[DFT-PBEsol] monoclinic ordered In0.5Al1.5O3 [Cm]: formation energy = -2.62 eV/atom
[MACE-MPA-0+D3(BJ) (machine-learned potential)] rhombohedral BiIn2GaO6 [R3]: volume = 12.8 Å³/atom
[DFT-PBE] tetragonal ordered Ba0.5Sr0.5MoO3 [P4/mmm], (001) plane strained biaxially by -1.2%: density of states within about 0.2 eV of the Fermi level = 0.371 states/eV per atom, energy relative to the unstrained cell = 4.859 meV/atom, mean in-plane stress, positive in tension = -4.940 GPa
[rev-vdW-DF2] Mo2Co [Fm-3m]: volume = 15.5 Å³/atom
[PET-MAD-S 1.6+D3(BJ) (machine-learned potential)] monoclinic ordered AlP0.75As0.25 [Pm]: elastic Debye temperature = 494.1 K
[DFT-PBEsol] BaPbTi2O6 [P4/mmm], -2.25% biaxial strain in the (001) plane, other dimensions held: mean distance to the nearest neighbour = 2.099 Å, shortest distance from Ti to its first shell of neighbours = 1.931 Å, longest distance from Ti to its first shell of neighbours = 1.998 Å
[DFT-r2SCAN] WMoC [Pnc2], +2% uniaxial strain along [100]: density of states within about 0.4 eV of the Fermi level = 0.499 states/eV per atom, energy relative to the unstrained cell = 5.830 meV/atom, uniaxial stress, positive in tension = 7.714 GPa
[MACE-MPA-0 (machine-learned potential)] tetragonal GaBP2 [P-4m2], pressurized to 1.5 GPa: lowest optical phonon at the zone centre (negative if imaginary) = 149.9 cm⁻¹